Simulation summary

formula; symmetry; experimental value; method; remark; result
rhombohedral In₁₁Ni₉Rb₂; R-3m; -; DFT (r2SCAN); -; heat of formation -0.21 eV atom⁻¹
(311)-oriented cubic LiMg₂Pd surface; Fm-3m; -; DFT (r2SCAN); -; γ_surf 1.03 J m-2
(111)-oriented monoclinic Ag₁₅Ge₈InMg₈Se₃₂ surface; P2; -; DFT (r2SCAN); may be polar; γ_surf 0.40 J m-2
monoclinic Cu₂O₁₂Ti₅; P2₁/c; -; r2SCAN+U+rVV10; -; heat of formation -2.74 eV atom⁻¹
(100)-oriented monoclinic ordered Mg₀.₅Zn₀.₅As surface; P2₁/c; -; r2SCAN+rVV10; about 0.4 eV more on a face of like energy; "CBM depth below vacuum (semi-local functional) 3.40 eV; ionization potential (semilocal DFT) 4.40 eV"
tetragonal LaOSbZn; P4/nmm; -; r2SCAN+rVV10; -; net magnetic moment μ 0.00 μB/atom
hexagonal gallium monoselenide; P-62c; GaSe (ε): band gap 2.0 eV (298 K, direct); hybrid DFT (HSE06); -; calculated band gap 2.07 eV
monoclinic AsCsGe₂P₂Si; C2/m; -; hybrid DFT (HSE06); -; calculated band gap 1.71 eV
tetragonal MnO₁₂Sr₃Ti₄; P4₂/nmc; -; r2SCAN+U; -; "D_calc 5.03 g/cm3; formation energy ΔEcp relative to the most competing phases 50 meV atom⁻¹"
triclinic SSiTe; P-1; -; r2SCAN+D4; -; mean atomic volume 29.9 Å3/atom
rhombohedral Al₅Cu₂Ni₃; R-3m; -; DFT (r2SCAN); -; mean atomic volume 12.1 Å3/atom
AuGaF8; P-1; -; r2SCAN+rVV10; -; "G 18 GPa; Young's modulus (Y) 43 GPa"
(10-10)-oriented zirconium tin carbide MAX phase surface; -; -; DFT (r2SCAN); -; work function φ 3.73 eV
rhombohedral Fe₂Mn₈V₉; R-3m; -; DFT (r2SCAN); -; average formation energy E_f for a vacancy set 2.52 eV
monoclinic Ge₂Pt₅Rh; Cm; -; DFT (LDA); -; net magnetic moment μ 0.00 μB/atom
orthorhombic As₂₄Ga₂₂ZnZr; Imm2; -; DFT (r2SCAN); -; heat of formation -0.45 eV atom⁻¹